Computed values

BaSrAuP in F-43m, holes by r²SCAN + spin-orbit coupling (remark: The undoped crystal's own electrons and holes change the coefficient by 10 μV/K or more up to 10¹⁹ per cm³ at 900 K, and the second set's often at heavier doping and lower temperature too. Those values hang on the gap, and on giving electrons and holes the same relaxation time. r2SCAN usually makes a gap too narrow. HSE06 gives these bands a gap of 0.91 eV) -> absolute Seebeck coefficient S(T = 600 K) at doping level N = 1e+18 cm⁻³ 657 uV/K, absolute Seebeck coefficient S(T = 600 K) at doping level N = 1e+19 cm⁻³ 467 uV/K, absolute Seebeck coefficient S(T = 600 K) at doping level N = 1e+20 cm⁻³ 278 uV/K, absolute Seebeck coefficient S(T = 600 K) at doping level N = 1e+21 cm⁻³ 129 uV/K
BaCa2V2O8 in No. 148, mobile electrons by r²SCAN + spin-orbit coupling (remark: The electrons are so heavy that they may hop rather than move in bands, which the calculation assumes) -> absolute Seebeck coefficient S(T = 600 K) at doping level N = 1e+18 cm⁻³ -831 uV/K, absolute Seebeck coefficient S(T = 600 K) at doping level N = 1e+19 cm⁻³ -632 uV/K, absolute Seebeck coefficient S(T = 600 K) at doping level N = 1e+20 cm⁻³ -434 uV/K, absolute Seebeck coefficient S(T = 600 K) at doping level N = 1e+21 cm⁻³ -235 uV/K
tricalcium tungstate (Ca3WO6) in No. 14, hole transport by r²SCAN + spin-orbit coupling (remark: The holes are so heavy that they may hop rather than move in bands, which the calculation assumes) -> absolute Seebeck coefficient S(T = 600 K) at doping level N = 1e+18 cm⁻³ 831 uV/K, absolute Seebeck coefficient S(T = 600 K) at doping level N = 1e+19 cm⁻³ 632 uV/K, absolute Seebeck coefficient S(T = 600 K) at doping level N = 1e+20 cm⁻³ 434 uV/K, absolute Seebeck coefficient S(T = 600 K) at doping level N = 1e+21 cm⁻³ 235 uV/K
perovskite yttrium scandate, hole transport by HSE06 + spin-orbit coupling -> absolute Seebeck coefficient S(T = 600 K) at doping level N = 1e+18 cm⁻³ 689 uV/K, absolute Seebeck coefficient S(T = 600 K) at doping level N = 1e+19 cm⁻³ 492 uV/K, absolute Seebeck coefficient S(T = 600 K) at doping level N = 1e+20 cm⁻³ 299 uV/K, absolute Seebeck coefficient S(T = 600 K) at doping level N = 1e+21 cm⁻³ 142 uV/K